DFT results

compound; symmetry; system; theory; remark; result
GeCl + OH dissociation channel of the isolated GeCl(OH) molecule; -; -; r²SCAN-D4//ωB97X-D3(BJ); not checked against measurements; D_0 4.39 eV
a-InGaZnO (In:Ga:Zn = 3:1:2); -; In atom (bonded to 5 O at 2.01 to 2.59 Å), defect-free quenched configuration #2; HSE06 on r²SCAN geometries; "such values missed their lab check, which had only other elements; a learned potential made the glass"; C_Q(¹¹⁵In) -344 MHz
Si dangling bond back-bonded to one Ge, one O and one Si near the interface of HfO2/SiO2 on Si0.5Ge0.5(001) pseudomorphically strained to Si; -; 0.4 Å into the Si0.5Ge0.5 from interface 4, the lower (001) face of Si0.5Ge0.5 against SiO2, Fermi level at the VBM of Si0.5Ge0.5, against H2 molecules; r2SCAN; "one site in one model; not checked against measurements"; "defect formation energy at charge +1, measured from the H-passivated configuration of the site 1.71 eV; defect formation energy at charge 0, measured from the H-passivated configuration of the site 1.32 eV; defect formation energy at charge -1, measured from the H-passivated configuration of the site 1.62 eV"
reaction Ni(tmeda)Cl2* → Ni(CH3N(CH2)CH2CH2N(CH3)CH3)Cl2* + H* on Al/Ni-terminated NiAl(110) precovered with 12.2 Al per nm²; -; 1.64 nm² cell, tmeda: tetramethylethylenediamine; harmonic transition-state theory on optB88-vdW//rev-vdW-DF2; "the same calculation in rev-vdW-DF2 missed its lab check on clean surfaces' barriers; only an estimate, as no saddle converged; may be too fast, as any rise to the separated fragments isn't counted"; log10 of the reaction probability per gas-surface collision at 300 °C 0.0
pristine W(110); -; "reaction C5H7O2* + NH3 → Hacac + NH2* at a full inhibitor layer of acetylacetone (enol) (bound by Hacac → C5H7O2* + ½ H2; 2.7 per nm²), A = 1.48 nm² per cell"; r²SCAN+rVV10; this method missed its lab check on layers' densities and losses; "energy barrier with respect to the adsorbed state 0.93 eV; transition-state energy relative to the separated reactants 0.49 eV; ΔE_rxn (separated reactants → adsorbed products) 0.15 eV; reaction energy from the separated reactants to the separated products 1.98 eV; desorption energy of the gaseous by-product 1.83 eV"
one boron atom incorporated on the silicon sublattice in the outermost plane of the silicon-terminated (10-12) face of NbSi2; -; optimized geometry has B off its nominal site; rev-vdW-DF2; -; "perpendicular height of boron measured from the outermost atoms of the clean surface -0.83 Å; B displacement from the ideal lattice site 0.88 Å; B–Si nearest-neighbour distance 2.07 Å; B–Nb nearest-neighbour distance 2.34 Å; atoms-in-molecules (AIM) charge of boron -1.17 e; maximum atomic displacement d_max in the host 0.12 Å"
subsurface interstitial H under the Al-terminated Al3Ti(110) surface; -; 1.4 H atoms/nm², most stable site up to 2.15 Å deep; r²SCAN+rVV10 on rescaled rev-vdW-DF2 geometries; the same calculation in rev-vdW-DF2 missed its lab check on pure metals; "hydrogen absorption energy E_abs referenced to gas-phase 1/2 H2 (negative values are exothermic) 0.12 eV; energy referenced to hydrogen adsorbed on the surface 0.29 eV"
amorphous In-Ga-O with In:Ga = 3:1; -; "Ga atom (bonded to 4 O; 3.34 Å from the defect) at interstitial H (charge -1; as H on metal; nearest metals In at 1.8 Å, In at 2.0 Å, Ga at 3.3 Å, Ga at 3.4 Å and Ga at 3.5 Å)"; r2SCAN; "such values missed their lab check; a learned potential made the glass; usually not the lowest form at this charge; includes a lasting rearrangement of the glass"; "⁷¹Ga NMR quadrupolar coupling parameter C_Q 13.7 MHz; EFG asymmetry parameter η 0.46"
adsorbed CN on the Al/Co-terminated (110) surface of CoAl; -; in-plane cell area 0.91 nm²; RPBE//rev-vdW-DF2; "not checked against measurements; at best metastable in rev-vdW-DF2"; mean formation energy per adsorbate at 8.8 per nm², referenced to CH4(g), NH3(g) and H2(g) 2.90 eV
reaction CH2CHO(g) → C2H3(g) + O(g); -; parent molecule: vinoxy radical; CCSD(T)//ωB97X-D3(BJ); not checked against measurements; D_0 5.37 eV
CH3CHOH(ads) → CH2CHOH(ads) + H(ads) on the Ru(0001) surface; -; -; RPBE//rev-vdW-DF2; not checked against measurements; reaction energy for separately adsorbed reactants and products -0.20 eV
GaN:Be (P6₃mc) with [Be] = 6.1×10²⁰ cm⁻³ (1.39% of Ga sites); -; neutral dopants in a periodic supercell, undoped r2SCAN lattice parameters, without SOC; TASK on r²SCAN geometries; the same calculation in HSE06 missed its lab check; "band-filling shift of the absorption edge for as many holes in the rigid bands of the dopant-free host 0.176 eV; m_opt (pristine host, rigid-band model, equal hole density) 1.43 mₑ; unscreened plasma energy of the undoped host in the rigid-band approximation at the same hole concentration 0.767 eV"
rock-salt scandium monoarsenide; -; r2SCAN-relaxed structure; r²SCAN + Boltzmann transport with a constant relaxation time; "this method missed its lab check on Hall coefficients for a constant mean free path; the mean Hall coefficient's sign depends on the scattering that is assumed"; weak-field ordinary Hall coefficient at 295 K 4.19 ×10⁻¹⁰ m³/C
amorphous phase of InGaZnO4 (3 K/ps quench); -; "O atom (neighbours Ga at 1.87 Å (which has 4 O), In at 2.13 Å (5 O), Zn at 2.15 Å (5 O), In at 2.55 Å (6 O); 3.91 Å from the defect) at interstitial H (charge -1; as H on metal; nearest metals Zn at 1.6 Å, Zn at 1.8 Å, Ga at 3.0 Å, Zn at 3.4 Å and Zn at 3.4 Å)"; r2SCAN; "such values missed their lab check; a learned potential made the glass; usually not the lowest form at this charge; includes a lasting rearrangement of the glass"; "¹⁷O C_Q -2.85 MHz; EFG asymmetry parameter η 0.51"
diamond cubic elemental silicon; Fd-3m, #227; interstitial Y, ground-state configuration in each charge state; HSE06; -; "transition level ε(3+/2+) measured from the VBM 0.25 eV; pressure coefficient of ε(+3/+2) − E_V -15 meV/GPa; pressure coefficient of the energy separation from the (+3/+2) level up to the CBM -3 meV/GPa"
zinc blende GaN with Gd on 41.7% of the cation sites; -; stress-free, one quasi-random Ga28Gd20N48 cell; PBEsol; not checked against measurements; total energy relative to the wurtzite structure 68.0 meV per formula unit
amorphous Ga-Zn-O with Ga:Zn = 1:5; -; "O atom (bonded to 1 Ga and 2 Zn; 3.12 Å from the defect) at an O vacancy (charge 0; the missing O was bonded to 1 Ga and 3 Zn; nearest metals Zn at 1.3 Å, Zn at 1.6 Å, Zn at 1.8 Å, Ga at 2.3 Å and Zn at 3.3 Å)"; r2SCAN; "such values missed their lab check; a learned potential made the glass"; "¹⁷O C_Q 3.66 MHz; EFG asymmetry parameter η 0.25"
α-cristobalite SiO2(101) surface with 4.9 single silanol groups per nm²; -; "band of the torsion of OH bonded to Si (mixed with the rock of CH3 bonded to N; the highest in wavenumber of 3 such; one mode per cell) at the reacting site after the step O-H* + SiMe2(NMe2)2 → O-SiMe(NMe2)2* + CH4, in-plane cell area of 1.6 nm²"; rev-vdW-DF2; "such values missed their lab check in r2SCAN+rVV10; the product may have lower forms"; harmonic normal-mode frequency 986 cm-1
Ir (iridium); Fm-3m, #225; isolated 1.11 nm thick (111) slab, slab of 5 atomic layers, ordered F adlayer (7.8 atoms/nm²) on the top surface, 300 K, transport along [1-21]; RPBE on rescaled r²SCAN geometries; not checked against measurements; "ballistic electrical conductance per unit width with a rigid -0.2 eV shift of the Fermi level 21.4 G₀/nm; ballistic electrical conductance per unit width with a rigid -0.1 eV shift of the Fermi level 22.7 G₀/nm; ballistic electrical conductance per unit width with a rigid +0.1 eV shift of the Fermi level 19.9 G₀/nm; ballistic electrical conductance per unit width with a rigid +0.2 eV shift of the Fermi level 20.7 G₀/nm"
m-zirconium(IV) oxide; -; Ge replacing Zr, spin-polarized, total moment 1 μB at charge state -1 and 0 μB at charge state -2; DD-r²SCAN; "one charge is never the lowest (negative U); the host also self-traps holes; such values missed their lab check"; emission FWHM at 0 K for hole capture in charge state -2 0.60 eV
zinc-blende AlAs; F-43m; interstitial H, charge +1; r2SCAN; such values missed their lab check, which had only other elements; "initial-state ΔBE(Al 2p) vs. defect-free crystal (single atom at r = 1.8 Å from defect center) 0.80 eV; average change in aluminum 2p binding energy from its perfect-crystal value for 3 atoms 3.2 Å from the defect center (initial-state approximation) 0.37 eV; initial-state ΔBE(Al 2p) vs. defect-free crystal (single atom at r = 4.2 Å from defect center) 0.34 eV"
inward migration of atomic carbon at the (111) surface of rhodium; -; C areal density 1.8 nm⁻², initial state: most stable surface site, final state: most stable subsurface site no deeper than 2.15 Å; BEEF-vdW + harmonic transition-state theory on rescaled rev-vdW-DF2 geometries and vibrations; -; "log₁₀[k(200 °C)/s⁻¹] 2.7; log₁₀[k(300 °C)/s⁻¹] 4.5; log₁₀[k(400 °C)/s⁻¹] 5.8"
H atom loss from gas-phase CuH2⁻ to give CuH⁻; -; -; ωB97M-V//ωB97X-D3(BJ); "not checked against measurements; the double hybrid and the other functionals disagree"; 0 K dissociation energy 3.48 eV
clean (10-10)-oriented GaN surface; -; "reaction Ga(CH3)3(g) → Ga(CH3)2* + CH3* (dissociative adsorption; Ga(CH3)2 goes to the N atom and CH3 to the Al atom) at two bonded surface atoms (bare Al and bare N), A = 1.32 nm² per surface cell"; rev-vdW-DF2//r²SCAN+rVV10; not checked against measurements; energy of reaction, from isolated reactants to product -2.26 eV